CsSr5N10 in #123 / r2SCAN+rVV10 / heat of formation -0.6 eV/atom
KAcS2 in #166 / r2SCAN meta-GGA / heat of formation -2.2 eV/atom
ordered AlAs0.5P0.5 in #122 / r2SCAN+rVV10 / heat of formation -0.7 eV/atom
NaRh3O6 in Pmm2 / r2SCAN meta-GGA / heat of formation -1.0 eV/atom
Ta5Ni21Pt5Te10 in #82 / r2SCAN meta-GGA / heat of formation -0.3 eV/atom
Ba3SrTi4O12 in I4mm / r2SCAN meta-GGA / heat of formation -3.4 eV/atom
NaSc7Hf2N10 in #160 / DFT-LDA / heat of formation -2.1 eV/atom
CsSc16Hf12B6S24 in #10 / r2SCAN+rVV10 / heat of formation -1.8 eV/atom
LiZn10GaGe8Se16S12 in #5 / r2SCAN+rVV10 / heat of formation -0.6 eV/atom
YMn2NbO6 in R3 / r2SCAN meta-GGA / heat of formation -2.8 eV/atom
AuThN in #129 / r2SCAN meta-GGA / heat of formation -1.4 eV/atom
AlH3SiCO3 in R-3 / r2SCAN+D4 / heat of formation -1.8 eV/atom